Within r2SCAN, OsRuB4 in Pmm2 is found to have a formation energy from the elements of -0.28 eV atom⁻¹.

Na₃Li₃Cl₄Br₂ in C2/m, #12 was studied in WC (remark: doubtful: it includes the strain energy of another functional's geometry), where its formation energy from the elements equals -1.77 eV atom⁻¹.

CuBi in P6₃/mmc, #194 was studied in PBE (remark: doubtful: it includes the strain energy of another functional's geometry), where its formation energy from the elements equals 0.10 eV atom⁻¹.

Pb₄SnSeTe₄ in Imm2, #44 was studied in MS2 (remark: doubtful: it includes the strain energy of another functional's geometry), where its formation energy from the elements equals -0.36 eV atom⁻¹.

Within optB88-vdW, a free-standing 2D crystal of BiScSe₂Te in R3m, #160 (1 layer) is found to have a formation energy from the elements of -0.85 eV atom⁻¹.

A sheet of W4TeS7 was studied in PBE, where its formation energy from the elements equals -0.57 eV atom⁻¹.

Within PBE, Hf₂TaNbC₄ in C2/m, #12 is found to have a formation energy from the elements of -0.84 eV atom⁻¹.

Within PET-MAD-S 1.6 (machine-learned potential), Hf₃Zr₂N₅ in C2/m, #12 is found to have a formation energy from the elements of -1.95 eV atom⁻¹.

Within SevenNet-l3i5 (machine-learned potential), TiMo in Cmmm is found to have a formation energy from the elements of -0.16 eV atom⁻¹.

Hf₂Ti₂C₃N in R3̄m, #166 was studied in PET-OMat-S (machine-learned potential), where its formation energy from the elements equals -1.14 eV atom⁻¹.

AuTe₂I in Pmma, #51 was studied in PET-OMat-S (machine-learned potential), where its formation energy from the elements equals -0.17 eV atom⁻¹.

Within PBE, ZrSiC2 in P63mc is found to have a formation energy from the elements of -0.01 eV atom⁻¹.

Within RPBE, orthorhombic SrHfO₃ in Pnma, #62 (remark: doubtful: it includes the strain energy of another functional's geometry) is found to have a formation energy from the elements of -3.11 eV atom⁻¹. When SrHfO3 (Pnma) is measured, the formation enthalpy is -426.26 kcal/mol (298 K).

Within MACE-MPA-0+D3(BJ) (machine-learned potential), Sc₅InN₆ in C2/m, #12 is found to have a formation energy from the elements of -1.75 eV atom⁻¹.

anhydrite (CaSO₄) in Cmcm, #63 was studied in PBEsol+D3(BJ) (remark: doubtful: it includes the strain energy of another functional's geometry), where its formation energy from the elements equals -2.41 eV atom⁻¹. In experiments on it, the formation enthalpy is -342.4 kcal/mol (anhydrite, 298 K).

Ga₂Al₃As₅ in R3m, #160 was studied in LAK (remark: doubtful: it includes the strain energy of another functional's geometry), where its formation energy from the elements equals -0.55 eV atom⁻¹.